Simulation summary

Formula, Case, Theory, Shortest Ta-Ru distance from the solute [Å], Bader charge of the Ta solute [e], Voronoi volume of the Ta solute [Å³]
Ta at the symmetric [1-100] tilt grain boundary with (11-23) boundary plane in hcp Ru, "most stable site, one solute atom per 0.83 nm²", r²SCAN, 2.69, 1.41, 15.9